revPBE+D3(BJ) gives hexagonal close-packed Al (started as hcp) a density of states within about 0.2 eV of the Fermi level of 0.399 states/eV per atom, a shear modulus (Hill average) of 32.87 GPa, a Young's modulus (Hill average) of 88.01 GPa and an energy relative to the fcc structure of 39.06 meV/atom. Experimentally, Al (Fm-3m) has a shear modulus of 26 GPa (bulk). Experimentally, Al (face-centered cubic, Fm-3m) has a Young's modulus of 71 GPa.